{"compound": "bare AlN(10-10)", "system": "C atom (in CH3; bonded to 3 H, and to Al of the surface) of reacted AlMe3 (split into C2H6Al (on Al and N) and CH3 (on Al)), coverage 1.08 per nm²", "method": "r2SCAN+rVV10", "remark": "other products may be lower", "shortest C–H bond length [angstrom]": 1.09, "longest C-H bond distance [angstrom]": 1.10, "d(C–Al_surf) [angstrom]": 1.99, "height relative to the topmost heavy atom of the surface before adsorption [angstrom]": 2.0}